DFT results

We ran DFT-HSE06 on a Si dopant on a Hf site adjacent to interstitial O in HfO2 (space group Pca21, orthorhombic) (charge -1, spin 1/2, about C1 symmetry, nucleus: O with 1 Si at 1.77 Å and 2 Hf at 2.15 to 2.34 Å, 2.48 Å from the atom with the most spin) (remark: this charge is never the stable one; the electron may be partly the host's own) and found that its isotropic ¹⁷O HFCC is -11.8 MHz, its uniaxial hyperfine constant b of the oxygen-17 nucleus (A∥ = a + 2b) is -5.86 MHz, its ¹⁷O C_Q is -4.28 MHz, its nuclear quadrupole coupling asymmetry η is 0.71, its net spin within the atom's Voronoi cell is 0.033 electrons and its s-projected spin magnetization within the atom's PAW sphere is 0.002 electrons.